Computed values

Formula  Space group  System  Method  Remark  Result
MoWTe4  P-6m2  biaxial ε_∥ = -1.5%, (0001) plane  optB88-vdW  -  hole mass (harmonic mean over directions) 0.604 m_e
Ga3B2N5  I-4m2  +4.5% shear deformation between [001] and [110]  DFT-LDA  -  hole mass (harmonic mean over directions) 0.518 m_e
CdPbSe2  R3m  -  r²SCAN  -  hole mass (harmonic mean over directions) 0.773 m_e
Ga2PAs  P3m1  -  GGA-PBE  -  hole mass (harmonic mean over directions) 0.139 m_e
ZrHf3S5Se3  Cm  biaxial ε_∥ = +1%, (100) plane  r²SCAN+D3(BJ)  -  hole mass (harmonic mean over directions) 0.443 m_e; energy relative to the unstrained cell 2.301 meV/atom; mean in-plane stress, positive in tension 1.550 GPa
HfSiO4  C2  fixed TiSiO4 cell  PBE+U  doubtful  hole mass (harmonic mean over directions) 2.622 m_e
Al5PAs4  R3m  -  GGA-PBEsol  -  hole mass (harmonic mean over directions) 0.264 m_e
InSc2Y2N5  R3m  biaxial ε_∥ = -4.5%, (11-20) plane  LAK  -  hole mass (harmonic mean over directions) 0.827 m_e